First-principles data

With B3LYP-D4/C-PCM, we obtain for the second intermediate in the aqueous cleavage of the Hf-O bond of Hf(OH)3-OAl(OH)2(H2O) (a cluster model of doped or mixed HfO2) by H2O2 (keeping its O-O bond) (3 further explicit waters, etchant at 1 mol/L, a path on which the metal first binds the new group; at this point: with the bond whole and a new group other than water on the metal) a Hf–O_LG distance (LG: leaving group) of 2.233 angstrom.

Calculations on an intermediate of the gas-phase reaction Hf(CH3O)(MeCp)2(CH3) + cyclo[NHSiH2NHSiH2] → Hf(NHSiH2NHSiH2OCH3)(MeCp)2(CH3) (singlet, with both the old and the new bonds; second reactant: a molecular model of a silazane ring of two Si; surface modeled: silicon nitride) with ωB97X-D3(BJ) yield a Hf-O bond length (bond that breaks during the reaction) of 2.37 angstrom, a MBO(Hf–O) for the bond broken during the reaction of 0.28, a Si-N bond length (bond that breaks during the reaction) of 2.00 angstrom, a MBO(Si–N) for the bond broken during the reaction of 0.63, a r(Hf–N) for the bond made in the reaction of 2.24 angstrom and a Mayer bond index of the Hf-N bond that the reaction creates of 0.60.

Calculations on the first intermediate in the aqueous cleavage of the Hf-O bond of Hf(OH)3-OHf(OH)3 (a cluster model of HfO2) by NH2OH (by its O) (3 further explicit waters, etchant at 1 mol/L, a path on which the metal first binds the new group; at this point: with the bond whole and a new group other than water on the metal) with B3LYP-D4/C-PCM yield a Hf–O_LG distance (LG: leaving group) of 2.054 angstrom.

With ωB97X-D3(BJ), we obtain for an intermediate of the gas-phase reaction Hf(CH3O)3Cp + Si(NH2)4 → Hf(CH3O)2(NH2)Cp + Si(NH2)3(OCH3) (singlet, with both the old and the new bonds; second reactant: a molecular model of an amino group; surface modeled: silicon nitride) a Hf-O bond length (bond that breaks during the reaction) of 2.25 angstrom, a MBO(Hf–O) for the bond broken during the reaction of 0.41, a Si-N bond length (bond that breaks during the reaction) of 1.79 angstrom, a MBO(Si–N) for the bond broken during the reaction of 0.99, a r(Hf–N) for the bond made in the reaction of 2.39 angstrom and a Mayer bond index of the Hf-N bond that the reaction creates of 0.46.

With ωB97X-D3(BJ), we obtain for the transition state of the gas-phase reaction Hf(CH3O)3Cp + Si(NH2)4 → Hf(NHSi(NH2)3)(CH3O)2Cp + CH3OH (singlet path; second reactant: a molecular model of an amino group; surface modeled: silicon nitride) (remark: another of the model's groups binds in the highest saddle, which may lie too low) a d(Hf–O) of the breaking bond of 2.30 angstrom, a Mayer bond order (MBO) of the Hf–O bond being broken of 0.48, a d(H–N) of the breaking bond of 1.34 angstrom, a Mayer bond order (MBO) of the H–N bond being broken of 0.35, a distance between the Hf and N atoms of the bond being made of 2.35 angstrom and a Mayer bond order between the bond-forming Hf and N atoms of 0.53.

Calculations on the gas-phase reaction HfCp2Cl2 + Si(OH)(CH3)(OSiH3)2 → Hf(OSi(CH3)(OSiH3)2)CpCl2 + CpH (second reactant: a molecular model of a silanol beside a methyl; surface modeled: a low-k organosilicate) with ωB97X-D3(BJ) yield a length of the new hafnium–oxygen bond in the first reaction product of 1.93 angstrom, a MBO(Hf–O) for the new bond in the first product of 1.01, a partial atomic charge (Hirshfeld) on Hf in product 1 of 0.64 e, a new H–C bond length in the second product of 1.11 angstrom and a BO_Mayer(H–C) of the new bond in product 2 of 0.92.

With ωB97X-D3(BJ), we obtain for gaseous Hf(OEt)3⁻ (singlet, anion of: triethoxohafnium) a r(Hf-O) (center to ligand) of 1.954 angstrom, a minimum O-Hf-O angle of 117 degrees and a widest angle at hafnium between two Hf–O bonds of 122 degrees.

With ωB97X-D3(BJ), we obtain for the gas-phase reaction HfCpCl3 + Si(OCH3)(OSiH3)3 → Hf(OSi(OSiH3)3)Cl3 + cyclo[CH(CH3)CHCHCHCH] (second reactant: a molecular model of a methoxy group; surface modeled: silica) a length of the new hafnium–oxygen bond in the first reaction product of 1.91 angstrom, a MBO(Hf–O) for the new bond in the first product of 1.09, a partial atomic charge (Hirshfeld) on Hf in product 1 of 0.70 e, a C–C bond distance (new bond, second product) of 1.53 angstrom, a bond order (Mayer) of the C-C bond created in the second product of 1.04 and a Hirshfeld net atomic charge on the carbon atom at the site of reaction in the second product of -0.11 e.